Computed values

Ba2 Pt1 Rh1 Zn6 (space group Fm$\bar{3}$m) by DFT (r2SCAN) => color coordinate L* 67, color coordinate a* 3, CIE 1976 b* coordinate -10, CIELAB chroma C* 11
As1 Ba2 In1 Pt6 (space group R$\bar{3}$m) by DFT (r2SCAN) => DOS at the Fermi level (SOC included) 0.47 per eV per atom
Bi1 In1 S2 (space group C2/m) by r²SCAN+rVV10 => avg. Bader vol. (Bi) 35.5 Å3, avg. Bader vol. (In) 15.2 Å3, avg. Bader vol. (S) 27.9 Å3
Ge1 O5 Sn3 (space group P2$_1$) by DFT (r2SCAN) => Sn 5s orbital occupancy per atom 1.6, occupied Sn 5s band center relative to the valence band maximum -4.77 eV, Sn 5p orbital occupancy per atom 1.2, occupied Sn 5p band center relative to the valence band maximum -3.86 eV, Ge 4s orbital occupancy per atom 0.6, occupied Ge 4s band center relative to the valence band maximum -9.01 eV
Ag1 In3 Sn4 Sr2 (space group P$\bar{4}$m2) by DFT (r2SCAN) => real permittivity ε′ at 633 nm 1.1, absorptive part ε$_2$ of the complex permittivity for 633 nm light 30
Ca4Hg3Sb (space group I4/mmm) by DFT (r2SCAN) => theoretical band gap including spin-orbit coupling 0.00 eV
Nb2 O6 V1 (space group P4$_2$/mnm) by hybrid DFT (HSE06) => theoretical E$_g$ 0.85 eV
Li4SmTm3Te8 (space group R-3m) by r²SCAN+rVV10 shifted to the HSE06 gap => ordinary-ray index of refraction at a wavelength of 589 nm 3.24, refractive index at 589 nm for light polarized along c 2.96
Ba2AgAuAs2 (space group P-6m2) by r²SCAN+rVV10 => formation energy from the elements -1.01 eV atom⁻¹
Au1 Ca2 Cl1 O2 (space group R$\bar{3}$m) by r²SCAN shifted to the HSE06 gap => refractive index extrapolated to infinite wavelength 1.99, electronic dielectric constant 3.97, n at 589 nm 2.06, birefringence Δn at long wavelengths 0.039, Δn at 589 nm 0.066, V-number 19
Be1 Fe1 Si1 (space group Fdd2) by r²SCAN shifted to the HSE06 gap => refractive index extrapolated to infinite wavelength 4.50, electronic dielectric constant 20.3, n at 589 nm 4.66, birefringence Δn at long wavelengths 0.650, Δn at 589 nm 0.642, optical absorption edge at 1 μm⁻¹ (direct transitions only) 1.64 eV
H4 Np2 S1 (space group R$\bar{3}$m) by DFT (r2SCAN) => convex hull distance ΔE$_{hull}$ 47 meV/atom, E$_{coh}$ 3.99 eV atom⁻¹, D$_{calc}$ 9.39 g cm⁻³, ΔH$_f$ (incl. SOC) -0.952 eV atom⁻¹